DFT results

r2SCAN on r2SCAN+rVV10 geometries run on pristine (0001) facet of α-phase Al2O3, C atom (bonded to 2 H and 2 C; one of 2 alike) of intact adsorbed Ru(EtCp)2, at a coverage of 0.73/nm² finished: ground-state QTAIM charge of C = 0.05 e, Bader charge of C with the core hole (hole charge included) = -1.09 e, increase in the adsorbate's Bader electron population with the core hole (an overestimate of the charge transfer) = 0.10, initial-state ΔBE(C 1s) range across like atoms (max − min) = 0.21 eV
B3LYP-D4/C-PCM run on third transition state in the aqueous cleavage of the Si-O bond of SiF3-OB(OH)3⁻ (a cluster model of borosilicate glass) by acid hydrolysis with H3O⁺, 3 further explicit waters, etchant at 1 mol/L, associative path; at this point: H transfer finished: Si–O_LG distance (LG: leaving group) = 1.687 angstrom, imaginary-mode frequency νi (magnitude) = 392 cm-1
DFT (r2SCAN) run on amorphous InGaZnO4 (cooled at 3 K/ps), metal with a share of the trapped electrons at interstitial H (charge -1; with two electrons trapped on metals) (remark: such values missed their lab check; a learned potential made the glass; some sites may ionize in a larger cell; most sites include a lasting rearrangement of the glass; most sites are probably less stable than at charge +1) finished: average magnitude of C_Q(⁶⁷Zn) over 5 such Zn sites = 24.1 MHz, unsigned ⁶⁷Zn QCC (C_Q), min. over 5 Zn sites = 7.7 MHz, largest absolute ⁶⁷Zn quadrupole coupling constant C_Q among 5 sites occupied by Zn = 47.3 MHz, SD (1σ) of abs(C_Q) for ⁶⁷Zn over 5 Zn sites = 14.4 MHz, magnitude of the ⁷¹Ga quadrupole coupling constant C_Q, averaged over 10 sites where the metal is Ga = 19.9 MHz, ⁷¹Ga nuclear quadrupole coupling constant C_Q (smallest absolute value, 10 sites with Ga in that position) = 7.3 MHz
r2SCAN+rVV10 run on (101) surface of α-cristobalite SiO2 with 4.9 Q³ silanols per nm², reaction O-SiH2I* + H → O-SiH2* + HI (ligand's removal by a hydrogen atom; following O-H* + SiH2I2 → O-SiH2I* + HI; the grafted Si is bonded to one O of the surface), calculated in a cell of 1.63 square nanometers (remark: not checked against measurements; no saddle was found) finished: intrinsic activation energy (adsorbed state to transition state) = 0.41 eV, largest energy rise from any state to any later state along the reaction coordinate, including product desorption = 0.41 eV
r2SCAN with semicore states run on amorphous phase of In-Ga-Zn-O with 4:2:3 cation stoichiometry, In atom (bonded to 5 O at 2.07 to 2.28 Å), defect-free, melt-quenched sample 2 (remark: such values missed their lab check, which had only other elements; a learned potential made the glass) finished: ¹¹⁵In C_Q = -312 MHz
rev-vdW-DF2//r2SCAN+rVV10 run on Cl-passivated Si(100)-2×1 with each dimer atom bonded to one Cl, reaction PH3 → PH2* + H* (opening one of the surface's Si-Si bonds), cell footprint 1.18 nm² (remark: r2SCAN+rVV10 missed its lab check on barriers) finished: barrier height measured from the adsorbed state = 1.71 eV, TS energy relative to separated reactants = 1.57 eV
ωB97M-V//ωB97X-D3(BJ) (ωB97X-V for some structures) run on bimolecular gas-phase exchange MoOF4 + AlH(CH3)2 → MoH(O)F3 + Al(CH3)2F (remark: not checked against measurements) finished: ΔHTS (298 K, singlet, step 2 of 2, vs. separated reactants) = -96.6 kJ/mol
r2SCAN ΔSCF on r2SCAN+rVV10 geometries run on bare Mo(110), surface Mo atom (bonded to 10 Mo, and to C and W of the adsorbate; level with the adsorbate-free surface's top heavy atom) beside the adsorbed product of the step W(CO)6 → W(CO)5* + CO*, coverage 0.89 per nm² (remark: its lab check passed, but had no case like this; the product may have lower forms) finished: Fermi-referenced Mo 3d5/2 XPS binding energy calibrated to a single measured peak = 227.69 eV, XPS chemical shift of Mo 3d5/2 from the substrate component = -0.20 eV, initial-state component of the Mo 3d5/2 binding energy shift with respect to the substrate line = -0.19 eV, final-state component of the Mo 3d5/2 CLS (referenced to the substrate line) = -0.01 eV
DFT (r2SCAN) run on near-interface As vacancy at Al2O3 on cation-terminated In0.5Ga0.5As(001), cation-terminated In0.5Ga0.5As(001)/Al2O3, lower face, interface 2, 4.8 Å inside the In0.5Ga0.5As, 2 Ga + 2 In site coordination (remark: one site in one model; one charge is only metastable; the defect moves or rebonds away from this site; not converged with the cell's size; the same calculation in HSE06 missed its lab check) finished: ε(-1/-3) − E_VBM, In0.5Ga0.5As = 0.84 eV
transition-state theory on r2SCAN+rVV10 run on amorphous Si40O70 (SiOₓ, x = 1.75), reaction Si-O + HF → Si-F + H-O of one molecule with one Si-O bond, one selected typical bond of 1.63 Å, first shell of 3 O and 1 Si around the attacked Si and 2 Si around the departing O, whose bond angle is 147° (remark: not checked against measurements; the glass is a bond-switching model; the attacked bond doesn't fully break; no tunnelling or back reaction) finished: decadic logarithm of the kinetic prefactor in s⁻¹ with the zero-point vibrational term at 25 °C = 12.9, lg k at 400 °C (rate constant k in s⁻¹, reactant molecule already beside the bond) = 0.6, common logarithm of the rate per bond in s⁻¹ at sorption equilibrium with 1 bar of gas at 400 °C = -3.5, decadic logarithm of the kinetic prefactor in s⁻¹ with the zero-point vibrational term at 400 °C = 12.4, lg k at 900 °C (rate constant k in s⁻¹, reactant molecule already beside the bond) = 5.5, common logarithm of the rate per bond in s⁻¹ at sorption equilibrium with 1 bar of gas at 900 °C = 0.4
r2SCAN+rVV10 run on GaN, layered hexagonal, buckling suppressed by constraint, cation-site dopants Zn (33.3%) and Ta (16.7%), fully relaxed, single Ga24Zn16Ta8N48 SQS finished: ECN of N = 3.8, mean bond distance of N to its bonded neighbours = 1.991 angstrom
rev-vdW-DF2 run on the reaction CCHCH(O)CHCHC* + O* → CCHCHC(O)CHC* + OH* on Ru(10-15) (remark: a much lower path may exist) finished: C-H bond length in the transition state (breaking bond) = 1.46 angstrom, TS H···O distance (bond formation) = 1.22 angstrom, magnitude of the imaginary vibrational wavenumber at the saddle point, slab kept rigid = 1548 cm-1, net Bader charge of the adsorbate at the transition state = -2.11 e, ZPVE correction to the forward barrier height = -0.14 eV